the arsenic vacancy near the interface between HfO2 and In-terminated InAs(001) (1.9 Å into the InAs from interface 1, the upper cation-terminated (001) face of InAs against HfO2, at a site bonded to 4 In) was studied in DFT-HSE06 (remark: one site in one model; one charge is only metastable; includes a wider rearrangement of the stack; not converged with the cell's size; this method missed its lab check; includes rebonding), where its defect level above the InAs VBM for a change of charge from -4 to -3 with atoms frozen in the initial-state geometry equals 1.34 eV, its E_relax after vertical transition (-4 → -3) equals 0.54 eV and its mass-weighted displacement ΔQ between charge states -3 and -4 equals 22.4 amu^½ Å.